First-principles data

We ran r2SCAN+rVV10//rev-vdW-DF2 on the elementary step CH<sub>2</sub>CHO* + * → CHCHO* + H* on Mo(321) (remark: not checked against measurements) and found that its reaction energy (each species adsorbed separately) is -0.53 eV. We ran ωB97M-V//ωB97X-D3(BJ) on the gas-phase dissociative ionization e⁻ + HfCl3(OPh) → HfCl3 + OPh⁺ + 2 e⁻ (remark: not checked against measurements) and found that its thermochemical threshold energy at 0 K is 13.15 eV. When the (112) facet of tetragonal WSi<sub>2</sub>, Si-terminated, with adsorbed CN (1.24 nm² cell) is calculated with optB88-vdW//rev-vdW-DF2 (remark: not checked against measurements; the surface itself rearranges; lies above a mixture of thinner and denser layers in rev-vdW-DF2), the mean formation energy per adsorbate (6.4 per nm², against CH4(g), NH3(g) and H2(g)) is 2.45 eV and the mean formation energy per adsorbate (8.0 per nm², against CH4(g), NH3(g) and H2(g)) is 2.50 eV. When an interstitial N2 molecule in amorphous InGaZnO4 (cooled at 3 K/ps) (at a site beside a void where it rests at charge 0 as an N2 molecule, with N bonded to no metal, and N bonded to no metal, Fermi level at the conduction band minimum, against N2 gas) is calculated with HISS (remark: a learned potential made the glass; not checked against measurements; without dispersion; one site in one model; includes a lasting rearrangement of the glass), the formation energy (charge 0) is 0.67 eV. When a single Nb dopant replacing a host atom 4.4 Å under the Ir(111) surface is calculated with BEEF-vdW on rescaled rev-vdW-DF2 geometries (remark: the same calculation in rev-vdW-DF2 missed its lab check on pure metals), the substitution energy (Nb taken from solid Nb, Ir returned to solid Ir) is -2.04 eV. When the elementary step SiH<sub>2</sub>Cl* + * → SiH<sub>2</sub>* + Cl* on Rh(211) is calculated with RPBE//rev-vdW-DF2 (remark: a bond is so stretched that an adsorbate may be little more than its pieces), the activation barrier from the adsorbed reactant is 0.06 eV. When the (11-20) 180° domain wall in wurtzite CuI (the armchair inversion boundary, at -3% biaxial strain across the polar axis) is calculated with HSE06 on r2SCAN+rVV10 geometries (remark: not checked against measurements; a lower form on the path isn't counted), the wall energy is 70.9 mJ/m². We ran HSE06 on r2SCAN geometries on an excess Sc atom in non-crystalline Si<sub>3</sub>N<sub>4</sub> (charge +3, Fermi level at mid-gap, mean over cells' lowest sites) (remark: not checked against measurements; a learned potential made the glass; the guest binds to a flaw of the glass in some cells; the glass settled further in some cells) and found that its solution energy (against a free Sc atom) is -4.51 eV. When Si-terminated A15 Mo3Si(110) with a flat, clean surface (primitive surface cell) is calculated with r2SCAN + Boltzmann transport (remark: this method missed its lab check on pure metals), the diffuseness 1 - p of electron scattering (share of drift momentum lost, 0 if specular) is 0.302, the added resistivity times thickness per surface of a thick film (averaged over current directions) is 5.17 μΩ cm nm, the added resistivity times thickness per surface of a thick film (current along [001]) is 2.40 μΩ cm nm, the added resistivity times thickness per surface of a thick film (current along [1-10]) is 7.95 μΩ cm nm, the diffuseness 1 - p of electron scattering (share of drift momentum lost, 0 if specular) (before relaxation) is 0.376 and the added resistivity times thickness per surface of a thick film (if it were fully diffuse) is 17.12 μΩ cm nm. We ran HISS on a silicon vacancy (V_Si) in the vicinity of the Si(001)-Si<sub>4</sub>O<sub>5</sub>N<sub>2</sub> interface (8.9 Å into the Si from interface 2, at a site bonded to 4 Si, Fermi level at the VBM of Si, against Si) (remark: one site in one model; a nearby site is lower; a lower state of another sort isn't counted; not checked against measurements) and found that its formation energy (charge +1) is 4.33 eV and its formation energy (charge -1) is 5.64 eV. We ran ωB97M-V//ωB97X-D3(BJ) on gaseous WF4(NCO) (name: tetrafluoro(isocyanato)tungsten) (remark: not checked against measurements) and found that its adiabatic ionization energy is 8.51 eV. We ran r2SCAN-D4//ωB97X-D3(BJ) on the gas-phase dissociative electron attachment e⁻ + SiF3(NHtBu) → SiF3 + NHtBu⁻ (remark: not checked against measurements) and found that its thermochemical threshold energy at 0 K is 3.92 eV. We ran one-shot HSE06 on r2SCAN+rVV10 orbitals and geometries on a free-standing (111) film of 5 cation layers cut from cubic P-43m HfO2 (at -4.5% biaxial strain, bare, held to its symmetry) (remark: not checked against measurements; keeps its phase only while its symmetry is held; the k-mesh can miss a band edge) and found that its ionisation energy (polarization's positive face) is 8.47 eV, its ionisation energy (polarization's negative face) is 8.10 eV, its electron affinity (polarization's positive face) is 2.46 eV, its electron affinity (polarization's negative face) is 2.08 eV and its calculated band gap (counting any surface states) is 6.01 eV. When the aqueous HCl + Zr(OH)<sub>3</sub>(OSi(OH)<sub>3</sub>) reaction that gives Si(OH)<sub>4</sub> + ZrCl(OH)<sub>3</sub> (undissociated molecules at 1 mol/L in pure water, no explicit solvent) is calculated with DLPNO-CCSD(T)/CBS//B3LYP-D4 plus ωB97M-V/SMD solvation (remark: checked against only a few measurements), the Gibbs energy of reaction at 25 °C is -29.2 kJ/mol. We ran a collision-limit estimate on r2SCAN-D4//PBE0-D3(BJ) on the gas-phase reaction MoCl(OiPr)4 → Mo(OiPr)4 + Cl (remark: not checked against measurements; a ground state's spin is unsure) and found that its log10 of an upper bound on the high-pressure rate constant in s⁻¹ (200 °C) is -21.9, its log10 of an upper bound on the high-pressure rate constant in s⁻¹ (300 °C) is -15.1 and its log10 of an upper bound on the high-pressure rate constant in s⁻¹ (400 °C) is -10.3. We ran HSE06 (partly with r2SCAN force constants) + T-matrix and Boltzmann transport on gallium replacing aluminum (Ga<sub>Al</sub>) in wurtzite aluminium nitride (neutral, 1e20 defects/cm³, 300 K, relaxation-time approximation) (remark: the same calculation in r2SCAN missed its lab check) and found that its phonon frequency (below which 50% of the heat is carried) is 3.5 THz and its phonon mean free path (below which 50% of the heat is carried) is 430 nm. We ran ωB97X-D3(BJ) on gaseous RuCl2Br2 (name: dibromodichlororuthenium) and found that its zero-point energy is 0.120 eV, its lowest harmonic wavenumber is 68 cm-1 and its highest harmonic wavenumber is 458 cm-1. We ran r2SCAN on C at the coincidence-site interface formed by Cu(111) and wurtzite-type AlN(000-1) with N termination (substituting for Cu 0.5 Å from the interface plane, one solute atom per 0.72 nm², matched at 13:9 surface cells, rotated by 13.9°, AlN strained by -2.2% and -2.2%) (remark: not checked against measurements; an idealized interface, with no sites tried inside the AlN; the solute relaxes over 1 Å off that site) and found that its segregation energy from an interstitial site in bulk Cu (negative if bound) is -0.28 eV. We ran RPBE//rev-vdW-DF2 on an adlayer of Cp on Ru/Si-terminated CsCl-type RuSi(110) (0.97 nm² cell) (remark: not checked against measurements) and found that its mean formation energy per adsorbate (1.0 per nm², against CH4(g) and H2(g)) is 6.88 eV, its mean formation energy per adsorbate (2.1 per nm², against CH4(g) and H2(g)) is 6.93 eV, its mean formation energy per adsorbate (3.1 per nm², against CH4(g) and H2(g)) is 7.13 eV and its mean formation energy per adsorbate (4.1 per nm², against CH4(g) and H2(g)) is 7.38 eV. We ran rev-vdW-DF2 on loss of one Cl from SiClOC(CH<sub>3</sub>)(CHC(CH<sub>3</sub>)(O))* to form SiOC(CH<sub>3</sub>)(CHC(CH<sub>3</sub>)(O))* and Cl* on mixed Ni/Si-terminated NiSi(111) and found that its Si-Cl distance in the transition state (breaking bond) is 2.45 Å, its magnitude of the transition state's imaginary frequency (rigid slab) is 65 cm-1, its net Bader charge on the adsorbate in the transition state is -2.68 e and its zero-point correction to the forward barrier is -0.02 eV. We ran PBEsol on r2SCAN geometries on molybdenum replacing silicon (Mo<sub>Si</sub>) in cubic cobalt disilicide (Fm-3m) (remark: not checked against measurements) and found that its solution energy (against bulk Mo and bulk Si) is 0.90 eV. When the reaction OH* + Hacac → acac* + H2O (Hacac = acetylacetone (enol)) on amorphous TiO<sub>2</sub> surface bearing 4.1 OH groups per nm² (1.46 nm² cell) is calculated with r2SCAN+rVV10 (remark: one patch of a glass that a learned potential made), the length of the new Ti-O bond in the product is 1.98 Å. When nitrogen at an interstitial site (N<sub>i</sub>) in 4H-carborundum (4H polytype, charge +2, spin 1/2, about Cs symmetry, nucleus: Si with 3 C at 1.83 to 1.86 Å and 1 N at 1.84 Å, 1.84 Å from the atom with the most spin, mean of 2 alike) is calculated with DD-PBE0 on HSE06 geometries (remark: the isotropic part lacks core polarization), the isotropic ²⁹Si hyperfine coupling a is 9.29 MHz and the axial ²⁹Si hyperfine coupling b (A∥ = a + 2b) is -0.35 MHz. When antipolar orthorhombic (Pbca) ZrO2 with Y on 6.25% of the cation sites and compensating vacancies on 1.56% of the O sites (stress-free, one quasi-random Zr30Y2O63 cell) is calculated with HSE06 on r2SCAN+rVV10 geometries (remark: not checked against measurements), the calculated band gap (counting any defect levels) is 4.92 eV. We ran HSE06 on polar orthorhombic Hf<sub>0.25</sub>Zr<sub>0.75</sub>O<sub>2</sub> with Ge substituting for 6.25% of the cations (stress-free, one quasi-random Zr23Hf7Ge2O64 cell, single domain, axis 1 the long one and 3 along the polarization as counted from fluorite) (remark: not checked against measurements) and found that its elastic constant C11 is 263 GPa, its elastic constant C22 is 385 GPa, its elastic constant C33 is 388 GPa, its elastic constant C23 is 132 GPa, its elastic constant C13 is 72 GPa and its elastic constant C12 is 105 GPa. When the reaction SiMe3(NMe2) → SiMe3* + NMe2* (dissociative adsorption) on clean β-Si<sub>3</sub>N<sub>4</sub>(0001) (1.50 nm² cell) is calculated with HSE06-D3(BJ)//r2SCAN+rVV10 (remark: not checked against measurements), the adsorption energy before reaction (negative if bound) is -2.62 eV and the reaction energy (from the separated reactants to the product) is -3.68 eV. We ran r2SCAN on an In atom (neighbours O at 2.04, 2.05, 2.14 and 2.18 Å; nearest metal Ga at 3.06 Å; 3.31 Å from the defect) at an O vacancy (charge +2; the missing O was bonded to 2 In and 1 Ga; nearest metals Ga at 2.4 Å, In at 2.6 Å, Ga at 3.2 Å, In at 3.3 Å and Zn at 3.4 Å) in amorphous mixed oxide of indium, gallium and zinc in the atomic proportions 3:1:2 (remark: not checked against measurements; a learned potential made the glass; without the cell's charged background, about 0.2 eV higher per unit of positive charge; with the core hole its sign may differ) and found that its initial-state In 1s binding-energy shift (relative to its element's mean in the defect-free film) is 0.56 eV and its initial-state In 1s binding-energy shift (relative to the same atom without the defect) is 0.41 eV. We ran PW6B95-D3(BJ)//ωB97X-D3(BJ) on the product complex of the gas-phase reaction Ru(EtCp)(dmpd) + Si(NH2)4 → Ru(NHSi(NH2)3)(dmpd) + EtCpH (singlet; second reactant: a molecular model of an amino group; surface modeled: silicon nitride; EtCpH: 1-ethylcyclopentadiene, dmpd: 2,4-dimethylpentadienyl) (remark: not checked against measurements) and found that its enthalpy at 298 K relative to the separated reactants is 124.8 kJ/mol. When the band of the Ge-Cl stretch of Cl bonded to Ge (mixed with the motion of the slab's own bonds; 8 modes per cell) on Cl/Ge(100)-(2×1) at 1 ML coverage (one Cl on each dimerized Ge) (1.3 nm² cell) is calculated with rev-vdW-DF2, the mean length of the stretching bonds is 2.171 Å. We ran RPBE//rev-vdW-DF2 on an overlayer of SiH on Si-terminated TiSi(210) (b < c < a setting) (0.97 nm² cell) (remark: not checked against measurements; at best metastable in rev-vdW-DF2) and found that its mean formation energy per adsorbate (16.4 per nm², against SiH4(g) and H2(g)) is 0.34 eV. We ran r2SCAN-D4//ωB97X-D3(BJ) on the gas-phase electron-impact dissociative ionization CF<sub>3</sub>CH<sub>2</sub>I + e⁻ → F⁺ + CH<sub>2</sub>ICF<sub>2</sub> + 2e⁻ (parent molecule: 1,1,1-trifluoro-2-iodoethane) and found that its thermochemical threshold energy at 0 K is 22.49 eV. We ran r2SCAN on an O atom (bonded to 1 In, 1 Ga and 1 Zn; 2.81 Å from the defect) at an O vacancy (charge +2; the missing O was bonded to 2 In, 1 Ga and 1 Zn; nearest metals Zn at 2.0 Å, Ga at 2.4 Å, In at 2.4 Å, In at 2.4 Å and Zn at 3.2 Å) in amorphous In-Ga-Zn oxide (In:Ga:Zn = 2:1:2) (remark: not checked against measurements; a learned potential made the glass; includes a lasting rearrangement of the glass; without the cell's charged background, about 0.2 eV higher per unit of positive charge; with the core hole its sign may differ) and found that its initial-state O 1s binding-energy shift (relative to its element's mean in the defect-free film) is 0.09 eV and its initial-state O 1s binding-energy shift (relative to the same atom without the defect) is 0.43 eV.